First-principles data

When Pt$_2$CuZn(11$\bar{2}$0) [R$\bar{3}$m, rhombohedral] (4.1 Å film) is calculated with optB88-vdW (remark: doubtful: it includes the strain energy of another functional's geometry), the surface energy is 1.81 J/m2. We ran BEEF-vdW on CaBiS$_2$Cl(100) [C2/m, monoclinic] (13.2 Å film) (remark: doubtful: it includes the strain energy of another functional's geometry) and found that its surface energy is 0.40 J/m2.